DFT results

Crystal	System	Method	Remark	¹⁷O quadrupole coupling C_Q (eQV_zz/h) [MHz]
amorphous InGaZnO$_{4}$	O atom (bonded to 1 In, 1 Ga and 1 Zn at 1.80 to 2.18 Å), defect-free, quenched sample 2	LAK on r2SCAN geometries	such values missed their lab check; a learned potential made the glass	5.20